r2SCAN ΔSCF on HSE06 geometries gives a Hf atom (bonded to 6 O at 1.91 to 2.20 Å; 6.0 Å from the defect's centre; 1.7 Å into the monoclinic HfO2 from the interface) at interstitial H (charge -1; 4.2 Å into the monoclinic HfO2 from the interface) in a stack of m-HfO$_2$(001) on a-SiO$_2$ (remark: atoms' shifts narrowly missed their lab check; one small model of the interface; the frozen core made Hf's shifts 21% too large in test molecules) a Hf 4f binding energy shift with respect to the average peak position within the monoclinic HfO$_2$ without the defect of -0.47 eV.